Calculated properties

| Formula | System | Functional | Remark | Result |
|---|---|---|---|---|
| gaseous Cr(CO)5(NCMe) | name: (acetonitrile)pentacarbonylchromium | r2SCAN-D4//ωB97X-D3(BJ) | not checked against measurements | VDE (anion optimizes to a loose complex of fragments) 3.00 eV |
| gaseous AlMe2(iPr-amd) | name: (N,N'-diisopropylacetamidinato)dimethylaluminium | B2GP-PLYP-D3(BJ)//ωB97X-D3(BJ) | not checked against measurements; the ion is at best metastable | anion vertical detachment energy 0.41 eV |
| gaseous MnCp(CO)(PH3) | name: carbonyl(cyclopentadienyl)(phosphine)manganese | B2GP-PLYP-D3(BJ)//ωB97X-D3(BJ) | not checked against measurements; spin-contaminated | anion vertical detachment energy 1.17 eV |
| gaseous TiCl3(NMe2) | name: trichloro(dimethylamido)titanium | CCSD(T)//ωB97X-D3(BJ) | not checked against measurements; a large triples correction | anion vertical detachment energy 2.33 eV |
| gaseous Ru(CO)3(NCMe) | name: (acetonitrile)tricarbonylruthenium | r2SCAN-D4//ωB97X-D3(BJ) | not checked against measurements | VDE of the anion after isomerisation 2.01 eV |
| gaseous MnCp(CO)2(N2) | name: dicarbonyl(cyclopentadienyl)(dinitrogen)manganese | B2GP-PLYP-D3(BJ)//ωB97X-D3(BJ) | not checked against measurements; spin-contaminated; an electronic state is unsure | VDE (anion optimizes to a loose complex of fragments) 1.64 eV |
| gaseous MnCp(CO)(CNMe) | name: carbonyl(cyclopentadienyl)(methyl isocyanide)manganese | ωB97M-V//ωB97X-D3(BJ) | not checked against measurements; spin-contaminated | anion vertical detachment energy 1.54 eV |
| gaseous PtHMe(cod) | name: (1,5-cyclooctadiene)hydrido(methyl)platinum | r2SCAN-D4//ωB97X-D3(BJ) | not checked against measurements; the ion is at best metastable | anion vertical detachment energy 0.26 eV |
| gaseous Ni(PH3) | name: (phosphine)nickel | r2SCAN-D4//ωB97X-D3(BJ) | not checked against measurements; another form is lower in this method | VDE (anion optimizes to a loose complex of fragments) 1.20 eV |
| gaseous Fe(CO)4(NMe3) | name: tetracarbonyl(trimethylamine)iron | r2SCAN-D4//ωB97X-D3(BJ) | not checked against measurements | VDE (anion optimizes to a loose complex of fragments) 3.18 eV |
| gaseous SiF3(hmds) | name: (bis(trimethylsilyl)amino)trifluorosilane | B2GP-PLYP-D3(BJ)//ωB97X-D3(BJ) | not checked against measurements; the ion is at best metastable | anion vertical detachment energy 2.15 eV |